Computed values

[PET-OMAD-S+D3(BJ) (machine-learned potential)] gamma-CuBr (space group F-43m): compression modulus = 61 GPa [experiment: bulk modulus 39 GPa (zincblende)]